Q: What does r²SCAN+U give for Fe3SrCsO6 (space group No. 29)?
A: The energy gain of the lowest magnetic state found (collinear or noncollinear) over the trial's own order is 0.0 meV per magnetic atom, the frozen-geometry noncollinear (NCL) energy gain is 0.0 meV per magnetic atom, the noncollinear stabilization energy relative to the most stable collinear configuration is 0.0 meV per magnetic atom, the noncoplanar stabilization energy relative to the most stable coplanar or collinear spin configuration is 0.0 meV per magnetic atom, the energy gain of the most stable spin configuration, collinear or otherwise, over ferromagnetic alignment is 312 meV per magnetic atom and the magnetisation with non-collinear order allowed is 0.00 T.

Task: estimate the r²SCAN result for Ir2BiO6 (space group No. 162).
Answer: energy gain of the lowest magnetic state found (collinear or noncollinear) over the trial's own order 0.0 meV per magnetic atom, frozen-geometry noncollinear (NCL) energy gain 0.0 meV per magnetic atom, noncollinear stabilization energy relative to the most stable collinear configuration 0.0 meV per magnetic atom, noncoplanar stabilization energy relative to the most stable coplanar or collinear spin configuration 0.0 meV per magnetic atom, energy gain of the most stable spin configuration, collinear or otherwise, over ferromagnetic alignment 24 meV per magnetic atom and magnetisation with non-collinear order allowed 0.00 T

Q: What does r²SCAN give for Ru4TiZrCr2Sr2Ba4K2O24 (space group No. 12)?
A: The energy gain of the lowest magnetic state found (collinear or noncollinear) over the trial's own order is 5.4 meV per magnetic atom, the frozen-geometry noncollinear (NCL) energy gain is 10.1 meV per magnetic atom, the angle between the closest noncollinear magnetic moments is 161 °, the noncollinear stabilization energy relative to the most stable collinear configuration is 5.4 meV per magnetic atom, the noncoplanar stabilization energy relative to the most stable coplanar or collinear spin configuration is 0.0 meV per magnetic atom and the energy gain of the most stable spin configuration, collinear or otherwise, over ferromagnetic alignment is 235 meV per magnetic atom.

Q: What does r²SCAN+U give for YCu3AlTc3O12 (space group R-3)?
A: The energy gain of the lowest magnetic state found (collinear or noncollinear) over the trial's own order is 13.3 meV per magnetic atom, the frozen-geometry noncollinear (NCL) energy gain is 10.1 meV per magnetic atom, the angle between the closest noncollinear magnetic moments is 128 °, the noncollinear stabilization energy relative to the most stable collinear configuration is 13.3 meV per magnetic atom, the noncoplanar stabilization energy relative to the most stable coplanar or collinear spin configuration is 0.0 meV per magnetic atom and the magnetisation with non-collinear order allowed is 0.14 T.